DFT results

- MnIr2 in No. 65: PBEsol atomic volume 13 Å3/atom
- AuGaTeSe in No. 24: r2SCAN atomic volume 27 Å3/atom
- HfZrSn2As2 in No. 99: HSE06 atomic volume 21 Å3/atom
- silicon monoselenide in No. 36: r²SCAN+D3(BJ) atomic volume 24 Å3/atom